DFT results

1. orthorhombic Ge₂Si (space group #44): HSE06 calculated bandgap 1.1 eV
2. cubic antiperovskite Mg₃NAs: HSE06 calculated bandgap 2.3 eV